First-principles data

A C atom (in C12H31MoN4; bonded to N and 3 C; C-N 1.48 Å, C-C 1.52 to 1.53 Å) of the adsorbed product of the step O-H* + Mo(NtBu)2(NMe2)2 → O-Mo(NtBu)(NHtBu)(NMe2)2* on α-cristobalite SiO2(101) surface with 4.9 single silanol groups per nm² (coverage 0.61 per nm²) was studied in r²SCAN ΔSCF on r²SCAN+rVV10 geometries (remark: its lab check passed, but had no case like this; the product may have lower forms), where its core-level C 1s binding energy (from the vacuum level of the adsorbate-free surface, calibrated to one measured line) equals 291.10 eV.